{"formula": "Cr at the Σ11 (113)[11̄0] symmetric tilt grain boundary in bcc Mo", "case": "one impurity atom per 0.99 nm²", "xc": "DFT-PBEsol", "remark": "only its sign in r2SCAN was checked against measurements", "effect of solute on work of separation, per solute atom, Rice-Wang (positive = cohesion-enhancing, negative = embrittling), without solute rearrangement to other surface sites [eV]": 0.88}
{"formula": "In-Ga-Zn oxide (amorphous, 1:4:1 metal atomic ratio)", "case": "H atom (neighbours Ga at 1.57 Å (which has 3 O); nearest O at 2.39 and 2.70 Å) at an O vacancy holding one H (charge 0; as H on metal; the missing O was bonded to 3 Ga; nearest metals Ga at 1.8 Å, Ga at 2.1 Å, Ga at 2.3 Å, Zn at 2.8 Å and Ga at 3.1 Å)", "xc": "DFT-r2SCAN", "remark": "a learned potential made the glass; this form is never the stable one in HSE06", "s-projected atomic spin population (PAW sphere) [electrons]": 0.002}
{"formula": "gas-phase formation of WH₄Cl₂ and HCl from WH₃Cl₃ and H₂ by protonolysis", "xc": "ωB97X-D3(BJ)", "S(TS) − S(separated reactants) at 298 K and 1 bar on the singlet spin surface [J/(mol K)]": -109.3, "zero-point energy correction to the activation enthalpy from separated reactants (singlet pathway) [kJ/mol]": 9.4}
{"formula": "amorphous In-Zn-O with In:Zn = 2:1", "case": "O atom (bonded to 4 In; 2.74 Å from the defect) at interstitial H (charge -1; as H on metal; nearest metals In at 1.9 Å, In at 2.0 Å, Zn at 2.9 Å, In at 3.1 Å and In at 3.1 Å)", "xc": "DFT-r2SCAN", "remark": "not checked against measurements; a learned potential made the glass; usually not the lowest form at this charge; without the cell's charged background, about 0.2 eV higher per unit of positive charge; with the core hole its sign may differ", "initial-state oxygen 1s core-electron binding energy minus its mean value in the film without defects [eV]": -0.12, "initial-state O 1s core-level binding energy shift relative to the same atom in the defect-free structure [eV]": -0.03}
{"formula": "aqueous conversion of [Hf(H3SiO4)2(H2O)6]²⁺ (dodecahedral, singlet, ligand bound by 2 O, protonated at O ×6) to [Hf(H3SiO4)2(H2O)5]²⁺ (pentagonal bipyramidal, singlet, ligand bound by 2 O, protonated at O ×6)", "case": "balanced by liquid water; ligand, in any protonation state: silicate", "xc": "LC-ωPBE-D3(BJ)/SMD//B3LYP-D4 with no outer waters", "remark": "not checked against measurements", "change in standard Gibbs free energy at 25 °C [kJ/mol]": -20.9}
{"formula": "(2×1) reconstruction of clean Si(001)", "case": "band of the rock of GeH2 bonded to Ge (mixed with the wag of H bonded to Ge and Si; rock of GeH2 bonded to two Ge; one mode per cell) at the reacting site after the step Ge2H6(g) → Ge2H5* + H* (at the two atoms of one dimer (bare Si and bare Ge)), cell area 2.4 nm²", "xc": "DFT-PBEsol", "remark": "not checked against measurements; the product may have lower forms; rough, from few k-points", "IR intensity per cell summed over both in-plane directions [km/mol]": 90}
{"formula": "hexagonal MoP", "sg": "#187", "case": "C bound to the Mo vacancy, C adjacent to 3 P and 1 Mo", "xc": "DFT-r2SCAN", "smallest ħω of the three localized C modes in a rigid host lattice [meV]": 65, "C LVM energy (middle of 3 modes, fixed host) [meV]": 98, "highest vibrational mode energy ħω of C (host atoms fixed) [meV]": 98}
{"formula": "phosphorus interstitial in amorphous W₂C", "case": "initial guess: largest voids, structure relaxed, mean across sites", "xc": "DFT-r2SCAN", "remark": "this method missed its lab check; a learned potential made the glass; the glass settled further at some sites; single hops understate the barrier to diffusion", "lowest hopping barrier (single jump) [eV]": 1.66}
{"formula": "HfZrO₄", "sg": "#7", "case": "nearest-neighbor W_Hf–Si_Hf pair, polar orthorhombic phase, Hf and Zr in alternate (001) planes, charge 0, spin 1, about C1 symmetry, nucleus: Hf with 7 O at 2.03 to 2.30 Å, 3.74 Å from the atom with the most spin", "xc": "PBEsol on HSE06 geometries", "Voronoi spin population of the atom [electrons]": 0.020}
{"formula": "cubic Al₂Sc", "sg": "#227", "case": "substrate-free layer, 1.09 nm thick, parallel to the (111) plane, 9 atomic layers thick, terminated on each side by Al 1.64 Å above the next Sc plane before relaxation, current in the [101̄] direction at 300 K", "xc": "RPBE on rescaled r²SCAN geometries", "remark": "not checked against measurements", "ballistic electrical conductance per unit transverse length [G₀/nm]": 7.43, "ballistic conductance per unit cross-sectional area [×10¹⁵ S/m²]": 0.522, "ballistic conductance per area normalized to the bulk value": 0.979, "(σ/τ)/(σ/τ)_bulk at equal constant τ": 0.953}
{"formula": "amorphous In-Ga-O with In:Ga = 2:1", "case": "O atom (bonded to 2 In and 1 Ga; 3.13 Å from the defect) at interstitial H (charge -1; as a hydroxyl; nearest metals In at 2.6 Å, In at 2.6 Å, In at 2.6 Å, Ga at 2.8 Å and In at 2.9 Å)", "xc": "DFT-r2SCAN", "remark": "such values missed their lab check; a learned potential made the glass; it may ionize in a larger cell; metals trap two of the electrons, and in HSE06 such forms are almost never as stable as charge +1", "¹⁷O QCC (C_Q) [MHz]": 4.69, "η_Q": 0.61}
{"formula": "reaction NiCp2* → Ni(Cp)* + (Cp)* on Ni/Si-terminated NiSi(111) precovered with 5.2 Cl per nm²", "case": "surface cell area 1.54 nm²", "xc": "harmonic transition-state theory on rev-vdW-DF2", "remark": "this method missed its lab check on clean surfaces' barriers; the layer rearranges into a higher form than its reference, and a lower one may exist; the search may have missed a lower arrangement of the layer; any barrier to entering the layer is left out; DFT didn't follow the whole path; may be too fast, as any rise to the separated fragments isn't counted", "log10 of the reactive uptake coefficient at 300 °C, excluding site blocking by the layer": -9.1}
{"formula": "gaseous Zn(MeCp)", "case": "name: (methylcyclopentadienyl)zinc", "xc": "binary-encounter-Bethe (BEB) theory on G0W0 levels//ωB97X-D3(BJ)", "remark": "not checked against measurements", "total electron ionization cross section at 8 eV [Å²]": 0.0490, "total electron ionization cross section at 10 eV [Å²]": 0.973, "total electron ionization cross section at 12 eV [Å²]": 1.99, "total electron ionization cross section at 15 eV [Å²]": 3.89, "total electron ionization cross section at 20 eV [Å²]": 7.57, "total electron ionization cross section at 30 eV [Å²]": 12.9}
{"formula": "zinc blende GaAs", "sg": "#216", "case": "Sb_Ga center, lowest-energy configuration for each charge state", "xc": "DFT-HSE06", "ΔV_rel (q = +1, E_F = E_V) [Å3]": 18.0, "relaxation volume of the defect with charge +1, electron chemical potential at the CBM [Å3]": 36.8, "gradient of formation energy against tensile biaxial strain, (001) plane, charge +1, p-type limit (E_F at VBM) [meV/%]": -93, "dE_f/dε (uniaxial stress ∥ [110], tensile ε > 0, q = +1, E_F = E_VBM) [meV/%]": -46}
{"formula": "In-Ga-Zn oxide (amorphous, 1:3:2 metal atomic ratio)", "case": "O atom (neighbours Ga at 1.84 Å (which has 4 O), Zn at 1.90 Å (4 O), Zn at 1.91 Å (4 O); 3.25 Å from the defect) at an O vacancy (charge 0; the missing O was bonded to 2 In and 1 Ga; nearest metals In at 1.3 Å, In at 1.8 Å, Ga at 2.9 Å, Zn at 3.3 Å and Zn at 3.5 Å)", "xc": "LAK ΔSCF on r²SCAN geometries", "remark": "not checked against measurements; a learned potential made the glass", "O 1s binding energy relative to the average for oxygen in the defect-free film [eV]": -0.12}
{"formula": "In-Ga-Zn oxide (amorphous, 1:2:1 metal atomic ratio)", "case": "In atom (bonded to 5 O; 2.63 Å from the defect) at interstitial H (charge -1; as a hydroxyl; nearest metals In at 2.6 Å, In at 2.6 Å, Ga at 2.7 Å, Ga at 2.8 Å and Ga at 3.0 Å)", "xc": "LAK on r²SCAN geometries", "remark": "such values missed their lab check, which had only other elements; a learned potential made the glass; metals trap two of the electrons, and in HSE06 such forms are almost never as stable as charge +1; includes a lasting rearrangement of the glass", "¹¹⁵In NQCC (C_Q) [MHz]": 361}
{"formula": "CH₃CH₂I adsorbed on Ir(111) precovered with 2.5 Me-amd per nm²", "case": "1.61 nm² cell, Me-amd: N,N'-dimethylacetamidinate", "xc": "rev-vdW-DF2", "remark": "this method missed its lab check on clean surfaces", "adsorbate binding energy (negative = attractive) [eV]": -0.75}
{"formula": "lone tungsten adatom on a pseudomorphic Au monolayer film on Ru(0001)", "xc": "transition-state theory on r²SCAN+rVV10", "remark": "not checked against measurements; the adatom is metastable, as it's lower once it enters or rearranges the surface; a lower route may have been missed; functionals disagree on its spin; the added element's arrangement is assumed; the prefactor is assumed, and may be tenfold off", "k_ex per path, adatom ↔ surface atom (T = 25 °C) [s⁻¹]": 260000, "k_ex per path, adatom ↔ surface atom (T = 100 °C) [s⁻¹]": 6.5e+06, "k_ex per path, adatom ↔ surface atom (T = 250 °C) [s⁻¹]": 2.6e+08, "k_ex per path, adatom ↔ surface atom (T = 400 °C) [s⁻¹]": 2e+09}
{"formula": "In-Ga-Zn oxide (amorphous, 2:1:2 metal atomic ratio)", "case": "In atom (bonded to 5 O; 3.65 Å from the defect) at an O vacancy (charge +2; the missing O was bonded to 2 In, 1 Ga and 1 Zn; nearest metals Ga at 1.6 Å, Zn at 2.1 Å, In at 2.6 Å, In at 2.8 Å and Zn at 3.4 Å)", "xc": "HSE06 on r²SCAN geometries", "remark": "such values missed their lab check, which had only other elements; a learned potential made the glass", "¹¹⁵In NQCC (C_Q) [MHz]": -286}
{"formula": "amorphous TiSi2O6", "case": "one N2 molecule", "xc": "r²SCAN on r²SCAN+rVV10 geometries", "remark": "not checked against measurements; a learned potential made the glass", "median over 5 cells of the minimum solution energy (relative to the free gas, negative if bound) [eV]": -0.07}
{"formula": "gas-phase abstraction SiH(N(CH3)2)3 + CH3 → SiH(N(CH2)(CH3))(N(CH3)2)2 + CH4", "xc": "transition-state theory with Eckart tunneling on PBE0-D3(BJ)//ωB97X-D3(BJ)", "log10 rate constant (cm3 molecule-1 s-1, 100 °C, high-P limit)": -15.3, "log10 rate constant (cm3 molecule-1 s-1, 200 °C, high-P limit)": -14.9, "log10 rate constant (cm3 molecule-1 s-1, 300 °C, high-P limit)": -14.6, "log10 rate constant (cm3 molecule-1 s-1, 400 °C, high-P limit)": -14.3}
{"formula": "α-cristobalite SiO₂(101) surface with 4.9 single silanol groups per nm²", "case": "band of the O-H stretch of hydrogen-bonded OH bonded to Si (one mode per cell) at the reacting site after the step O-HfI3* + NH3 → O-HfI2(NH2)* + HI (earlier: HfI4 binds at O-H and loses I as HI), cell area 1.6 nm²", "xc": "rev-vdW-DF2", "remark": "such values missed their lab check in r2SCAN+rVV10; the product may have lower forms", "ω_harm [cm^-1]": 2987}
{"formula": "β-Si3N4(0001) with 6.0 NH2 and 6.0 NH per nm²", "case": "band of the N-H stretch of weakly hydrogen-bonded NH2 bonded to Si (one mode per cell) at the reacting site after the step N-H* + HfI4 → N-HfI3* + HI, 1.5 nm² cell", "xc": "r²SCAN+rVV10", "remark": "such values missed their lab check in r2SCAN+rVV10; the product may have lower forms", "ω_harm [cm^-1]": 3431, "harmonic band position after H → D exchange [cm^-1]": 2490}
{"formula": "zinc blende ZnO with Li on 25% of the cation sites and Ga on 25% of the cation sites", "case": "stress-free, one quasi-random Zn24Li12Ga12O48 cell", "xc": "r²SCAN+rVV10", "V/N_cation [Å3]": 22.44}